DFT results

When the O2 interstitial in amorphous InGaZnO4 with a low mass density of 5.53 g cm⁻³ (site beside a cavity, triplet O2 when q = 0, no metal–O bond at either end, n-type limit with EF at the CBM, vs. O2 gas) is calculated with HSE06 (relaxed in HSE06) (remark: a learned potential made the glass; not checked against measurements, and a related check on crystals missed; without dispersion; one site in one model), the formation energy in charge state 0 is 0.09 eV, the formation energy in charge state -1 is 0.19 eV and the formation energy in charge state -2 is -0.18 eV.